DFT results

Calculations on the band of the Si-O stretch of OH bonded to Si (mixed with the bend of OH bonded to Si; motion of the slab's own bonds; the higher in wavenumber of 2 such; 2 modes per cell) at the reacting site before the step O-H* + (O)2MoCl3* → (O)3MoCl2* + HCl (earlier: MoCl5 binds at O-H and loses Cl as HCl, then the grafted group loses Cl as HCl to another O-H) on amorphous SiO2 with 4.1 OH/nm² (1.5 nm² cell) with r2SCAN+rVV10 (remark: one small patch, and a learned potential made the glass; noisy force constants) yield a k∥ (Cartesian, interatomic, along the bond) of 26.1 eV/Å² and a relative weight of the specified vibration in the band of 63 %.